Simulation summary

| crystal | symmetry | case | functional | remark | result |
|---|---|---|---|---|---|
| TaHf4N4 | I4/m | (0 0 1) surface, 9.1 Å film | SCAN+rVV10 | - | electronic density of states near the Fermi level (within about 0.2 eV) 0.284 states/eV per atom |
| AlB2 | - | (10-11) film, about 10 Å thick, with In for the outermost Al | PBEsol | - | electronic density of states near the Fermi level (within about 0.2 eV) 0.143 states/eV per atom |
| GdNiAl | P-62m | (10-10) surface, 5.9 Å film | r2SCAN | - | electronic density of states near the Fermi level (within about 0.2 eV) 0.759 states/eV per atom; degree of spin polarisation around EF 20.15 %; largest local spin magnetic moment μ_spin 7.202 Bohr magnetons |
| Mg2BaSi2 | I4/mmm | (1 0 0) surface, 6.9 Å film | r2SCAN | - | electronic density of states near the Fermi level (within about 0.2 eV) 0.480 states/eV per atom |
| SnAgMg | F-43m | (1 1 0) surface, 4.6 Å film | LDA | doubtful | electronic density of states near the Fermi level (within about 0.2 eV) 0.560 states/eV per atom |
| SnAu2Sb2 | R-3m | - | r2SCAN | - | electronic density of states near the Fermi level (within about 0.2 eV) 0.445 states/eV per atom |
| Ca4RhAg3 | R-3m | (10-10) surface, 5.8 Å film | r2SCAN | - | electronic density of states near the Fermi level (within about 0.2 eV) 0.492 states/eV per atom |
| MgLaPt | P4/nmm | (100) surface, 8.4 Å film | HSE06 | - | electronic density of states near the Fermi level (within about 0.2 eV) 0.462 states/eV per atom |
| ScIr2Ga4 | R-3m | (0001) surface, 13.8 Å film | r2SCAN | - | electronic density of states near the Fermi level (within about 0.2 eV) 0.500 states/eV per atom |
| D019 Co3Ti | - | (0001) surface, 8.2 Å film | r2SCAN | doubtful | electronic density of states near the Fermi level (within about 0.2 eV) 0.891 states/eV per atom; degree of spin polarisation around EF -70.20 %; largest local spin magnetic moment μ_spin 1.658 Bohr magnetons |
| Fe2LuSi2 | I4/mmm | (1 0 0) surface, 7.7 Å film | HSE12s | - | electronic density of states near the Fermi level (within about 0.2 eV) 0.351 states/eV per atom; degree of spin polarisation around EF -5.22 %; largest local spin magnetic moment μ_spin 2.910 Bohr magnetons |
| CaCo2Sn2 | I4/mmm | - | r2SCAN | - | electronic density of states near the Fermi level (within about 0.2 eV) 0.489 states/eV per atom |
| In4MgSr5 | P4/mmm | (1 1 0) surface, 11.4 Å film | PBEsol | doubtful | electronic density of states near the Fermi level (within about 0.2 eV) 0.702 states/eV per atom |
| Y4SeS2 | R-3m | (10-11) surface, 13.3 Å film | PBEsol | - | electronic density of states near the Fermi level (within about 0.2 eV) 0.694 states/eV per atom |
| CaPd2Au4 | I4/mmm | - | r2SCAN-L | - | electronic density of states near the Fermi level (within about 0.2 eV) 0.338 states/eV per atom |
| Rh3Zr2Hf | - | (001) slab, about 15 Å thick (on the ordered crystal's own axes), with Ni for the outermost Rh | HSE06 | - | electronic density of states near the Fermi level (within about 0.2 eV) 0.410 states/eV per atom |